Computed values

According to r²SCAN, an oxygen dopant on a carbon site in TiHfC2 in R-3m (1/14 substitution) has a substitutional energy of -4.53 eV. According to SevenNet-l3i5 (machine-learned potential), a manganese dopant on a cobalt site (next to 4 Co, 4 Ni and 4 Pt) in Ni3PtCo3Fe in P-4m2 (1/12 substitution) has a substitutional energy of -0.22 eV. According to GGA-PBEsol, a silicon dopant on an arsenic site in rubidium arsenide in P63/mmc (1/6 substitution) (remark: doubtful: it includes the strain energy of another functional's geometry) has a substitutional energy of 2.46 eV. At the PET-OMAD-S (machine-learned potential) level, a niobium dopant on a tungsten site (site 1 of 2) in Mo2W2TaC5 in P3m1 (1/8 substitution) shows a substitutional energy of 0.00 eV. At the MACE-MPA-0 (machine-learned potential) level, a boron dopant on a silicon site in GeSi2C2Sn in Cm (1/10 substitution) shows a substitutional energy of 0.66 eV. According to GGA-PBE, a nickel dopant on a beryllium site (4-fold site) in Be2CaGe2 in Cmme (1/12 substitution) has a substitutional energy of -0.47 eV. At the PET-OMat-S (machine-learned potential) level, an antimony dopant on a molybdenum site (site 2 of 2) in Mo3WS8 in Imm2 (1/6 substitution) (remark: doubtful: it includes the strain energy of another functional's geometry) shows a substitutional energy of 5.42 eV. At the GGA-PBEsol level, Ge substituting for Al in MnAl12 in Im-3 (1 in 24) shows a substitutional energy of 0.23 eV. According to PBE+D3(BJ), an arsenic dopant on a phosphorus site in palladium thiophosphate in P-3m1 (1/4 substitution) has a substitutional energy of 1.12 eV. At the GGA-PBEsol level, Zr substituting for Ti in TiSiC2 in P63mc (1 in 8) shows a substitutional energy of 0.43 eV. At the PET-OMat-S (machine-learned potential) level, a zirconium dopant on a niobium site in NbTaHfC3 in P3m1 (1/4 substitution) shows a substitutional energy of -0.84 eV. According to PET-OMAD-S (machine-learned potential), an antimony dopant on an arsenic site in Ga4AsP3 in P-43m (1/4 substitution) has a substitutional energy of 0.72 eV. According to r²SCAN, a chlorine dopant on a sulfur site (next to 3 W) in WNbS4 in P-6m2 (1/16 substitution) (remark: doubtful: it includes the strain energy of another functional's geometry) has a substitutional energy of 0.89 eV. According to GGA-PBE, an aluminum dopant on a zinc site in rocksalt zinc(II) oxide (1/16 substitution) has a substitutional energy of -2.61 eV. According to PBE+D3(BJ), a silicon dopant on an antimony site in trigonal antimony triiodide (-0.5% (0001) epitaxial strain, dopant fraction 1/8) has a substitutional energy of 1.05 eV. At the DFT-LDA level, a lead dopant on a bismuth site (site 1 of 3) in nevskite (bismuth monoselenide) in P-3m1 (1/18 substitution) (remark: doubtful: it includes the strain energy of another functional's geometry) shows a substitutional energy of 0.45 eV. At the r²SCAN level, an iron dopant on a silicon site (site 2 of 2) in SnSi5C6 in P31m (1/15 substitution) shows a substitutional energy of 3.57 eV. According to GGA-PBE, an oxygen dopant on a carbon site (next to 3 Nb and 2 Ta) in NbTaC2 in P-6m2 (1/16 substitution) (remark: doubtful: it includes the strain energy of another functional's geometry) has a substitutional energy of -1.91 eV. According to GGA-PBE, an indium dopant on a germanium site in GeSi2N4 in Cc (1/4 substitution) (remark: doubtful: it includes the strain energy of another functional's geometry) has a substitutional energy of 2.46 eV. According to r²SCAN, an aluminum dopant on a nickel site in NiPtSi2 in Pmn21 (1/8 substitution) (remark: doubtful: it includes the strain energy of another functional's geometry) has a substitutional energy of 1.74 eV. According to DFT-LDA, I substituting for Te in C2As2Te in P-3m1 (1 in 7) (remark: doubtful: it includes the strain energy of another functional's geometry) has a substitutional energy of 0.41 eV. At the GGA-PBEsol level, In substituting for Ge in ZrGeO4 in P4/nbm (1 in 4) shows a substitutional energy of 2.73 eV. According to MACE-MPA-0 (machine-learned potential), Cd substituting for Ga in In3GaSbP3 in R3m (1 in 4) has a substitutional energy of 0.35 eV. According to DFT-LDA, a rhenium dopant on a molybdenum site in MoTaS4 in P-6m2 (-1.2% (0001) epitaxial strain, dopant fraction 1/4) (remark: doubtful: it includes the strain energy of another functional's geometry) has a substitutional energy of 1.28 eV. According to GGA-PBE, a hafnium dopant on a zirconium site in rocksalt zirconium monocarbide in Fm-3m (1/16 substitution) has a substitutional energy of -0.07 eV. According to PET-MAD-S 1.6 (machine-learned potential), a bismuth dopant on a tellurium site in ZrHfSe3Te in P3m1 (1/4 substitution) (remark: doubtful: it includes the strain energy of another functional's geometry) has a substitutional energy of 1.79 eV. At the GGA-PBEsol level, a sulfur dopant on an oxygen site in cesium superoxide in I4/mmm (-2% (001) epitaxial strain, dopant fraction 1/16) shows a substitutional energy of -0.31 eV. At the r²SCAN level, a carbon dopant on a phosphorus site (site 3 of 5) in Al4GaP5 in Cm (1/15 substitution) (remark: doubtful: it includes the strain energy of another functional's geometry) shows a substitutional energy of 2.79 eV. At the PET-OMat-S (machine-learned potential) level, Ge substituting for Sb in half-Heusler ScNiSb in F-43m (1 in 8) shows a substitutional energy of 0.44 eV. At the PET-MAD-S 1.6 (machine-learned potential) level, Bi substituting for Nb in NbMoN2 in P63/mmc (1 in 8) shows a substitutional energy of 5.74 eV. According to PW91, As substituting for Se (site 2 of 2) in SnSSe in C2 (1 in 8) (remark: doubtful: it includes the strain energy of another functional's geometry) has a substitutional energy of 1.62 eV. According to PBE+D3(BJ), an arsenic dopant on a phosphorus site (next to 4 Ga) in AlGa3P4 in P-4m2 (1/16 substitution) has a substitutional energy of 0.23 eV.